Within r2SCAN+rVV10//rev-vdW-DF2, the surface reaction CH$_2$CHCO* + O* ⟶ CH$_2$CCO* + OH* on the Rh(111) slab (remark: not checked against measurements; the slab's lower magnetic state isn't used) is found to have a ΔE$_r$ (each adsorbed species calculated separately) of 0.56 eV.
Within r2SCAN+rVV10//rev-vdW-DF2, CHCC(ads) → CHC(ads) + C(ads) on Mo(111) (remark: not checked against measurements) is found to have a ΔE$_r$ (each adsorbed species calculated separately) of -0.22 eV.
The reaction [CHO2]* + Hf(NMe2)4 → NMe2* + [CHO2]Hf(NMe2)3* (Hf(NMe2)4 = tetrakis(dimethylamido)hafnium) at a full inhibitor layer of HCOOH (bound by HCOOH → CHO2* + ½ H2; 7.6 per nm²) on clean ruthenium (0001) surface (1.57 nm² cell) was studied in r2SCAN+rVV10 (remark: not checked against measurements; includes a rearrangement of the surface), where its ΔE$_{rxn}$ (separated reactants → adsorbed products) equals -0.36 eV.
The reaction HfCl4 → HfCl3* + Cl* (dissociative adsorption) on bare β-Si3N4(0001) (1.50 nm² cell) was studied in r2SCAN+rVV10 (remark: not checked against measurements; other bonds change too), where its energy of reaction, from isolated reactants to product equals -5.79 eV.
Within r2SCAN+rVV10, the reaction Ru(EtCp)(NC4H4) → C11H12NRu* + H* (by C-H scission; Ru(EtCp)(NC4H4) = (ethylcyclopentadienyl)(pyrrolyl)ruthenium) on bare Cu(111) (0.88 nm² cell) (remark: not checked against measurements) is found to have a reaction energy from the separated reactants to the adsorbed products, with the surface annealed of -1.42 eV.
Within r2SCAN+rVV10, the reaction [C4H9O3P]H* + HfCl4 → [C4H9O3P]HfCl3* + HCl at a full inhibitor layer of butylphosphonic acid (bound by BuPO3H2 → PC4H10O3* + ½ H2; 5.6 per nm²), less one molecule per cell, on clean TiN (100) facet (1.78 nm² cell) (remark: not checked against measurements; the separated products may be too high) is found to have a reaction energy from the separated reactants to the separated products of 0.97 eV.
Within RPBE//r2SCAN+rVV10, the etch step HF(g) → F (on 2 Sr) + H (on 1 O) (HF splitting its H-F bond, starting over Sr and O) on bare tetragonal SrTiO3(001), SrO-ended (1.21 nm² cell) (remark: not checked against measurements) is found to have a reaction energy referenced to the separated reactants of -1.94 eV.
The reaction O-H* + B2H6 → O-BH2* + BH3* + H2 (with further changes of bonds) on methylated a-SiO$_2$ (SiOCH model) with 2.8 Si-CH$_3$ and 1.4 OH per nm² (1.45 nm² cell) was studied in rev-vdW-DF2//r2SCAN+rVV10 (remark: not checked against measurements; one patch of a glass that a learned potential made; the slab may have a lower form), where its energy of the separated products relative to the separated reactants, with surface annealing equals 0.08 eV.
Within r2SCAN+rVV10//rev-vdW-DF2, loss of one H atom from adsorbed H$_2$O to the surface, forming OH* and H*, on Si-terminated TiSi$_2$ (C54) (111) (remark: not checked against measurements) is found to have a ΔE$_r$ (each adsorbed species calculated separately) of -0.81 eV.
the reaction AlH(CH3)2* → Al(CH3)2* + H* on Al-terminated θ-CuAl2(001) precovered with 15.7 Al per nm² (1.46 nm² cell) was studied in r2SCAN+rVV10//rev-vdW-DF2 (remark: this method puts whole depositions too far uphill), where its ΔE$_r$ (each adsorbed species calculated separately) equals 0.22 eV.
Within ωB97M-V//r2SCAN+rVV10, the reaction SiCl3* + H* → SiCl2* + HCl(g) (elimination from an adsorbed fragment; the group's Cl leaves with the other site's H, and its Si atom bonds to that site) at the two atoms of one dimer (Si-SiCl3 and Si-H) on otherwise H-covered Si(001)-2×1 (2.36 nm² cell) (remark: not checked against measurements) is found to have an energy of reaction to the separated products of 2.56 eV, an E$_{rxn}$, adsorbed final state, no desorption of 2.32 eV and an energy required to desorb the gaseous product of 0.24 eV.
Within r2SCAN+rVV10, the etch step *IrF4 + *F → IrF5(g) (the Ir is an adatom, and takes F from the terrace) on (111) surface of iridium carrying 1.0 F per nm² on the terrace (1.02 nm² cell) (remark: not checked against measurements; other bonds change too) is found to have an energy of reaction to the adsorbed products, desorption energy not included of 0.28 eV.
the reaction Mo((CH3)3CN)2(N(CH3)2)2(NH2)* → Mo((CH3)3CN)2(N(CH3)2)(NH2)* + N(CH3)2* on Mo/N-terminated β-Mo2N(001) was studied in RPBE//rev-vdW-DF2 (remark: this method puts whole depositions too far uphill), where its ΔE$_r$ (each adsorbed species calculated separately) equals -2.08 eV.
Within optB88-vdW//rev-vdW-DF2, the reaction SiI3N(CH3)2* → SiI2N(CH3)2* + I* on Si-terminated TiSi(210) (axes b < c < a) (remark: not checked against measurements) is found to have a ΔE$_r$ (each adsorbed species calculated separately) of -1.69 eV.
The reaction AlMe3 → AlMe2* + Me* (AlMe3 = trimethylaluminium) at a full inhibitor layer of acetic acid (bound by AcOH + OH* → C2H3O2* + H2O; 5.4 per nm²), less one molecule per cell, on amorphous Al$_2$O$_3$ with 7.2 OH per 100 Å² of surface (1.11 nm² cell) was studied in r2SCAN+rVV10 (remark: not checked against measurements; one patch of a glass that a learned potential made; other bonds change too; the reference layer relaxed to a lower form; the slab has a lower form), where its ΔE$_{rxn}$ (separated reactants → adsorbed products) equals 0.28 eV.
AlClF$_2$_ads → AlClF_ads + F_ads on aluminum-terminated RuAl(100) was studied in r2SCAN+rVV10//rev-vdW-DF2 (remark: this method puts whole depositions too far uphill), where its ΔE$_r$ (each adsorbed species calculated separately) equals 1.20 eV.
Pt(CH$_2$CHCH$_2$)$_2$_ad → Pt(CH$_2$CHCH$_2$)(CH$_2$CHCH)_ad + H_ad on PtSi (011) (Si-terminated, axes b < a < c) was studied in optB88-vdW//rev-vdW-DF2 (remark: this method puts whole depositions too far uphill), where its ΔE$_r$ (each adsorbed species calculated separately) equals -0.22 eV.
Within r2SCAN+rVV10//rev-vdW-DF2, the reaction Zr(CH3)* → Zr(CH2)* + H* on Si-terminated ZrSi2(021) (axes c < a < b) (remark: this method puts whole depositions too far uphill) is found to have a ΔE$_r$ (each adsorbed species calculated separately) of -0.18 eV.
Within rev-vdW-DF2 on r2SCAN+rVV10 geometries, the reaction Si-O + HCl → Si-Cl + H-O of one molecule with one Si-O bond in amorphous SiO$_2$ containing one OH for every six silicon atoms (simulated as Si$_{36}$O$_{75}$H$_6$) (at one 1.61 Å bond picked for a low transition state, with the attacked Si bonded to 4 O, and the leaving O to 2 Si at an angle of 140° to the bond) (remark: the same calculation in r2SCAN+rVV10 missed its lab check on reaction energies; the glass is a bond-switching model) is found to have an energy of the product minus that of the free molecule plus the empty glass of 0.44 eV.
Within optB88-vdW//rev-vdW-DF2, the reaction AlH(N(CH3)2)* → Al(N(CH3)2)* + H* on Al-terminated Al3Ta(110) (remark: this method puts whole depositions too far uphill) is found to have a ΔE$_r$ (each adsorbed species calculated separately) of 0.78 eV.